PET-OMat-S (machine-learned potential) run on trigonal InGa₃P₃Sb [P3m1], (112̄0) in-plane biaxial strain of +0.8% (remark: without LO-TO splitting) finished: highest phonon wavenumber at q = 0 (without LO–TO splitting) = 342 cm^-1
GGA-PBEsol run on rhombohedral KClF₆ [R3̄], [112̄0] axis strained uniaxially by +0.75% (remark: without LO-TO splitting) finished: highest phonon wavenumber at q = 0 (without LO–TO splitting) = 583 cm^-1
r²SCAN run on tetragonal ZrTiGe₂Sb₂ [P4mm] (remark: doubtful) finished: Drude plasma energy ħω_p along the c axis = 2.236 eV, ρ0λ along c = 57.59 10⁻¹⁶ Ω m²
HSE06 run on monoclinic indium sesquioxide [C2/m], using the Y₂O₃ cell parameters finished: calculated band gap Eg = 1.45 eV; vs experiment: unstrained In2O3 (bixbyite, Ia-3): optical gap 3.71 eV
PET-MAD-S 1.6+D3(BJ) (machine-learned potential) run on monoclinic GaAlTe₂Se [Cc] finished: highest Γ-point phonon frequency of the simulation cell = 392.2 cm^-1, alloy formation enthalpy from the Cc parent compounds GaAlSe₃ and GaAlTe₃ = 3.056 meV per atom
WC run on tetragonal CaCdF₄ [I4₁/amd] finished: Hill shear modulus = 32.41 GPa, Young's modulus E in the Hill approximation = 87.70 GPa, νH = 0.353, polycrystalline longitudinal sound velocity = 5.420 km/s, isotropic aggregate VS = 2.584 km/s
optB88-vdW run on monoclinic VMoGe₄ [C2/m] finished: average volume per atom = 15.5 Å^3/atom
r²SCAN run on cubic Cs₃SO₄Cl [P4̄3m] finished: electron effective mass m* = 0.49 m₀